Computed values

## cubic Cs2SCl6 (Fm-3m, No. 225)
PET-OMAD-S (machine-learned potential) results
shear modulus (Hill average): 10.73 GPa
Young's modulus (Hill average): 24.96 GPa
elastic constant C11: 24.07 GPa
elastic constant C12: 6.49 GPa
elastic constant C44: 12.26 GPa
Poisson's ratio (Hill average): 0.163

## cubic Ra2YMoO6 (Fm-3m, No. 225), (001) biaxial strain, ε_∥ = +1.5%, ε_⊥ = 0
DFT-LDA results
density of states within about 0.2 eV of the Fermi level: 0.376 states/eV per atom